tetragonal Cs3CdBr5 [I4/mcm, no. 140], neutral missing Cs atom (V_Cs) (11-fold site), 36-atom supercell
functional: DFT-LDA
total magnetization of the cell: 0.998 μB
largest local spin magnetic moment μ_spin: 0.177 μB

Ag12SnGeS2O16 [I-4m2]
functional: N12
calculated electronic band gap: 0.00 eV

monoclinic CuCd2GaTe2S2 [C2, no. 5]
functional: r2SCAN+D3(BJ)
remark: doubtful: it includes the strain energy of another functional's geometry
formation energy from the elements: -0.55 eV/atom

monoclinic BaMg3Ga2 [C2/m, no. 12]
functional: MACE-MPA-0 (machine-learned potential)
remark: without LO-TO splitting
maximum zone-center phonon frequency (no LO-TO splitting): 249 cm^-1